DFT results

We ran r²SCAN-D4/SMD//B3LYP-D4 on the aqueous cleavage of the Si-Si bond of Si(SiH3)F2-SiH3 (a cluster model of silicon) by HF2⁻ (no further explicit waters, etchant at 1 mol/L, associative path) (remark: this method missed its lab check; the change with temperature is unreliable; with so few waters the barrier may be far off) and found that its log10 of the Eyring rate constant per bond (s⁻¹) at 80 °C and 1 M etchant is 4.8. When the aqueous cleavage of the Ge-O bond of Ge(GeH3)3-OH (a cluster model of germanium) by acid hydrolysis with H3O⁺ (3 added explicit waters, c(etchant) = 1 mol/L, along the associative path) is calculated with LC-ωPBE-D3(BJ)/SMD//B3LYP-D4 (remark: this method missed its lab check; the change with temperature is unreliable; the vibrations don't confirm a saddle), the log10 of the Eyring rate constant per bond (s⁻¹) at 80 °C and 1 M etchant is 6.6 and the log10 of the Eyring rate constant per bond (s⁻¹) at 160 °C and 1 M etchant is 6.0.